PET-MAD-S 1.6 (machine-learned potential) predicts that Ga2BNP2 (Cm) has an energy of formation of -0.39 eV/atom.
MACE-MPA-0 (machine-learned potential) predicts that SnSi5 (C2/m) has an elastic Debye temperature of 405.9 K.
PBEsol predicts that AgLi3Ba4As4 (Imm2) has a bulk modulus of 42 GPa.
MS-B86bl gives B19 TiAu (Pmma) a net moment of 0.54 μB/atom.